DFT results

We ran GAM on a Pt_Au⁰ center in Ca-Pt-Au compound Ca₂PtAu (space group Amm2) (calculated in a cell of 24 atoms) and found that its mean density of states in a window of roughly ±0.4 eV centred on EF is 0.383 states/eV per atom. We ran HSE06 on V₆SiC₃ (space group P2₁/m) and found that its mean density of states in a window of roughly ±0.4 eV centred on EF is 0.390 states/eV per atom. We ran MS1 on Cu2Cr3SbSe8 (space group R-3m) and found that its mean density of states in a window of roughly ±0.4 eV centred on EF is 0.283 states/eV per atom, its spin polarization near the Fermi level is 13.67 % and its maximum local spin moment is 2.904 μB. We ran PBEsol on ordered Y₂AuIn₀.₅Ga₀.₅ (space group C2/m) and found that its mean density of states in a window of roughly ±0.4 eV centred on EF is 0.809 states/eV per atom. We ran LDA on a V_Al⁰ center in Zr-Co-Pd-Al compound Zr₃Co₂PdAl₃ (space group P31m) (calculated in a cell of 27 atoms) and found that its mean density of states in a window of roughly ±0.4 eV centred on EF is 0.667 states/eV per atom. When the Ti-Au compound Ti₃Au₄ (space group I4/mmm) is calculated with PBEsol, the mean density of states in a window of roughly ±0.4 eV centred on EF is 0.651 states/eV per atom, the spin polarization near the Fermi level is 6.62 % and the maximum local spin moment is 0.217 μB. We ran PBEsol on InAl₃N₃As (space group Pm) and found that its mean density of states in a window of roughly ±0.4 eV centred on EF is 0.062 states/eV per atom. We ran HSE06 on a V_W⁰ center (next to 6 Mo and 2 W) in Nb-W-Mo compound Nb₂W₃Mo₂ (space group R3̄m) (calculated in a cell of 28 atoms) and found that its mean density of states in a window of roughly ±0.4 eV centred on EF is 0.538 states/eV per atom.